HSE06 run on NaCl-type cadmium monosulfide, vanadium on the cadmium site, 6.25% V doping finished: calculated occupied-unoccupied gap = 0.780 eV, total spin magnetic moment of the cell = 3 μB, largest atomic spin magnetic moment = 2.693 μB
HSE12s run on TaRhNiCu (I-4m2) finished: DOS within ~0.2 eV of EF = 0.391 states/eV per atom, average vF = 5.850 10⁵ m/s
r²SCAN+SOC run on Rh2InP (Pmmn), point defect Rh_In[0], supercell size: 32 atoms finished: DOS within ~0.4 eV of EF = 0.406 states/eV per atom
HSE06 run on Ir8Pt (I4/mmm), (101) facet, d_slab = 13.9 Å finished: DOS within ~0.2 eV of EF = 0.804 states/eV per atom
r2SCAN run on Ni3Bi2Se2 (I213), S substituting for Se, 1 in 8 finished: lattice constant a = 8.139 Å, average bond length at the dopant site (3 nearest neighbors) = 2.148 Å, change in average atomic volume = -0.684 %
PBEsol run on CaCu3PdZn2 (Fmm2) finished: heat of formation = -0.2 eV/atom
r²SCAN+rVV10 run on GeAs2Te4 (R-3m), Cu substituting for Ge, 1 in 4 finished: lattice constant a = 4.060 Å, length of lattice vector c = 39.35 Å, average bond length at the dopant site (6 nearest neighbors) = 2.807 Å, change in average atomic volume = -3.633 %
LDA run on Hf2W2C3Si (P63/mmc), point defect Nb_W, 25% Nb doping finished: DOS within ~0.4 eV of EF = 0.346 states/eV per atom